First-principles data

HSE06 on r2SCAN geometries run on low-density amorphous structure of InGaZnO4 at 5.24 grams per cubic centimetre, Ga atom (bonded to 4 O; 3.59 Å from the defect) at interstitial H (charge -1; as a hydroxyl; nearest metals Zn at 2.4 Å, In at 2.6 Å, In at 3.0 Å, Ga at 3.2 Å and Ga at 3.2 Å) (remark: such values missed their lab check; a learned potential made the glass; metals trap two of the electrons, and in HSE06 such forms are almost never as stable as charge +1; includes a lasting rearrangement of the glass) finished: ⁷¹Ga quadrupole coupling C_Q (eQV_zz/h) = 20.6 MHz